DFT results

1. BaCd4Ge2 in Cmmm: r2SCAN London penetration depth without defects in r2SCAN, with any correction for spin-orbit coupling 50 nm, coherence length without defects in r2SCAN, with any correction for spin-orbit coupling 4056 nm, product of λ and the phonons' mean square energy in r2SCAN, with any correction for spin-orbit coupling 60 meV², logarithmic mean energy of the phonons that couple in r2SCAN, with any correction for spin-orbit coupling 9.8 meV
2. Ba3Ag3In in Cmcm: r2SCAN London penetration depth without defects in r2SCAN, with any correction for spin-orbit coupling 103 nm, coherence length without defects in r2SCAN, with any correction for spin-orbit coupling 982 nm, product of λ and the phonons' mean square energy in r2SCAN, with any correction for spin-orbit coupling 28 meV², logarithmic mean energy of the phonons that couple in r2SCAN, with any correction for spin-orbit coupling 6.8 meV
3. Mg5Ga2 in Ibam: r2SCAN London penetration depth without defects in r2SCAN, with any correction for spin-orbit coupling 45 nm, coherence length without defects in r2SCAN, with any correction for spin-orbit coupling 2998 nm, product of λ and the phonons' mean square energy in r2SCAN, with any correction for spin-orbit coupling 146 meV², logarithmic mean energy of the phonons that couple in r2SCAN, with any correction for spin-orbit coupling 15.2 meV
4. SrNiSi3 in I4mm: r2SCAN London penetration depth without defects in r2SCAN, with any correction for spin-orbit coupling 49 nm, coherence length without defects in r2SCAN, with any correction for spin-orbit coupling 860 nm, product of λ and the phonons' mean square energy 347 meV², logarithmic mean energy of the phonons that couple in r2SCAN, with any correction for spin-orbit coupling 24.2 meV
5. TiGaGe in Cmcm: r2SCAN London penetration depth without defects in r2SCAN, with any correction for spin-orbit coupling 51 nm, coherence length without defects in r2SCAN, with any correction for spin-orbit coupling 1131 nm, product of λ and the phonons' mean square energy 210 meV², logarithmic mean energy of the phonons that couple in r2SCAN, with any correction for spin-orbit coupling 19.2 meV
6. Nb4AlC3 MAX phase: r2SCAN London penetration depth without defects in r2SCAN, with any correction for spin-orbit coupling 76 nm, coherence length without defects in r2SCAN, with any correction for spin-orbit coupling 1266 nm, product of λ and the phonons' mean square energy in r2SCAN, with any correction for spin-orbit coupling 650 meV², logarithmic mean energy of the phonons that couple in r2SCAN, with any correction for spin-orbit coupling 29.8 meV
7. PdAl2 in Fm-3m: r2SCAN London penetration depth without defects in r2SCAN, with any correction for spin-orbit coupling 27 nm, coherence length without defects in r2SCAN, with any correction for spin-orbit coupling 2787 nm, product of λ and the phonons' mean square energy in r2SCAN, with any correction for spin-orbit coupling 239 meV², logarithmic mean energy of the phonons that couple in r2SCAN, with any correction for spin-orbit coupling 17.8 meV, thermodynamic critical field at 0 K 3 mT
8. La7Rh5 in C2/m: r2SCAN London penetration depth without defects in r2SCAN, with any correction for spin-orbit coupling 88 nm, coherence length without defects in r2SCAN, with any correction for spin-orbit coupling 389 nm, product of λ and the phonons' mean square energy 38.9 meV², logarithmic mean energy of the phonons that couple in r2SCAN, with any correction for spin-orbit coupling 6.4 meV
9. V3GaC2 in P6_3/mmc: r2SCAN London penetration depth without defects in r2SCAN, with any correction for spin-orbit coupling 65 nm, coherence length without defects in r2SCAN, with any correction for spin-orbit coupling 1351 nm, product of λ and the phonons' mean square energy in r2SCAN, with any correction for spin-orbit coupling 943 meV², logarithmic mean energy of the phonons that couple 39.3 meV
10. La3Pd4 in R-3: r2SCAN London penetration depth without defects in r2SCAN, with any correction for spin-orbit coupling 95 nm, coherence length without defects in r2SCAN, with any correction for spin-orbit coupling 499 nm, product of λ and the phonons' mean square energy 43.8 meV², logarithmic mean energy of the phonons that couple in r2SCAN, with any correction for spin-orbit coupling 7.8 meV